Simulation summary

Compound  Case  Functional  Remark  Result
a-InZnO (In:Zn = 1:3)  O atom (bonded to 1 In and 3 Zn; 3.68 Å from the defect) at interstitial H (charge +1; as a hydroxyl; nearest metals Zn at 2.3 Å, Zn at 2.5 Å, In at 2.6 Å, In at 2.9 Å and Zn at 2.9 Å)  HSE06 on r²SCAN geometries  such values missed their lab check; a learned potential made the glass; includes a lasting rearrangement of the glass  electric quadrupole coupling constant C_Q of the O-17 nucleus 3.63 MHz
hexagonal lanthanum(III) oxide  H<sub>i</sub>-Al<sub>La</sub> associate, charge -1  r²SCAN  such values missed their lab check  O 1s initial-state CLS (binding-energy scale, perfect-crystal reference) of one atom at a distance of 0.7 Å from the defect centre 0.06 eV; O 1s initial-state CLS (binding-energy scale, perfect-crystal reference) of one atom at a distance of 2.6 Å from the defect centre 0.12 eV; O 1s initial-state CLS (binding-energy scale, perfect-crystal reference) of one atom at a distance of 2.7 Å from the defect centre -0.07 eV; O 1s initial-state CLS (binding-energy scale, perfect-crystal reference) of one atom at a distance of 2.8 Å from the defect centre -0.07 eV; initial-state E<sub>B</sub>(defective) − E<sub>B</sub>(pristine) for O 1s, averaged over 2 atoms 3.4 Å from the defect center 0.06 eV; O 1s initial-state CLS (binding-energy scale, perfect-crystal reference) of one atom at a distance of 3.6 Å from the defect centre -0.43 eV
monoclinic hafnium dioxide  S<sub>O</sub>-Mg<sub>Hf</sub> associate, charge +1, spin 1/2, on the O site with 3 Hf at a mean 2.08 Å, about C1 symmetry, nucleus: O with 4 Hf at 2.12 to 2.37 Å, 3.14 Å from the atom with the most spin  HSE  this charge is never the stable one  ¹⁷O A-tensor eigenvalue of smallest magnitude -1.91 MHz; ¹⁷O HFC principal value A<sub>ii</sub> (second largest in magnitude) -1.94 MHz; ¹⁷O principal hyperfine coupling constant (largest in magnitude) -14.2 MHz; core spin-polarisation contribution to A<sub>iso</sub>(¹⁷O) 3.25 MHz
C hopping along the Ir/TiN coincidence interface (Ir(111) ∥ TiN(111), Ti-terminated)  matched at 16:13 surface cells, rotated by 13.9°, TiN strained by 0.8% and 0.8%  RPBE  the same calculation in r2SCAN missed its lab check; an idealized interface  C_i migration barrier, [-101] direction 2.50 eV; C_i migration barrier, [1-21] direction 2.50 eV
one Hf atom on free-standing monolayer 1T-HfS2 with two S vacancies, one in each face and as close as they can be  -  HSE06+rVV10 on r²SCAN+rVV10 geometries  the same calculation in r2SCAN+rVV10 missed its lab check  energy at the top of the pass-through barrier, relative to the atom far from the sheet -3.67 eV; saddle-point energy for permeation through the sheet, relative to an adatom on the pristine sheet 1.00 eV
O vacancy close to the SiO<sub>2</sub>/GaN interface for the two polar orientations of GaN  2.8 Å into the amorphous SiO2 from interface 2, the N face, (000-1), of GaN against SiO2, total charge 0, reaction: Si-Si + H2 → Si-H + H-Si  RPBE  one path at one site in one model; not checked against measurements  E<sub>TS</sub> − E<sub>IS</sub> 1.44 eV; reverse reaction barrier 2.28 eV; reaction energy -0.84 eV
amorphous In-Zn oxide (In:Zn = 1:5)  Zn atom (bonded to 4 O at 1.90 to 2.11 Å), defect-free, quenched sample 5  r²SCAN  such values missed their lab check; a learned potential made the glass  C_Q (e²qQ/h) of ⁶⁷Zn 20.6 MHz; electric field gradient asymmetry parameter 0.40
initially unpassivated iridium (100) surface with nitrogen adsorbed to an areal density of 13.6 atoms/nm²  reaction N(g) → N(surface), 1.18 nm² cell  rev-vdW-DF2//r²SCAN+rVV10  r2SCAN+rVV10 missed its lab check; a rebuilt layer, which a real surface needn't reach  mean differential reaction energy over the range from zero to this coverage -4.79 eV